## ZnSe in P4/nmm
r2SCAN+rVV10 results
density: 5.38 g/cm³
energy above competing phases: 189 meV/atom
cohesive energy: 2.83 eV/atom
measured: ZnSe (zincblende, F-43m): density 5.27 g/cm³, cohesive energy 2.7 eV per atom

## Ba2ZnWO6 in Fm-3m
r2SCAN results
density: 7.67 g/cm³
energy above competing phases: -17 meV/atom
cohesive energy: 5.76 eV/atom

## orthorhombic HoRhZn in Pnma, #62
r2SCAN results
density: 10.07 g/cm³
energy above competing phases: -19 meV/atom
states at Fermi level: 0.41 per eV per atom

## hexagonal SrAlSi in P6<sub>3</sub>/mmc, #194
PBEsol results
density: 3.27 g/cm³
states at Fermi level: 0.43 per eV per atom